Calculated properties

SevenNet-0 (machine-learned potential) gives YAgOSe (R3m) a C44 of 20.49 GPa, a polycrystalline Poisson's ratio ν (Hill average) of 0.369, a polycrystalline longitudinal sound velocity of 3.841 km/s, a transverse sound velocity vt of the polycrystalline aggregate of 1.750 km/s and a ΘD (elastic) of 221.9 K.